HSE06 gives NiS3O9 [Cc, #9] a sizes of the largest moments within atomic spheres (Ni) of 1.75 μB.

HSE06 gives PbCdMnF6 [P-31c, #163] a sizes of the largest moments within atomic spheres (Mn) of 4.28 μB.

HSE06 predicts that CaCuF4 [Pnc2, #30] has a sizes of the largest moments within atomic spheres (Cu) of 0.82 μB.

HSE06 gives RbLiHg2F8 [P-1, #2] a sizes of the largest moments within atomic spheres (Hg) of 0.35 μB and a sizes of the largest moments within atomic spheres (F) of 0.18 μB.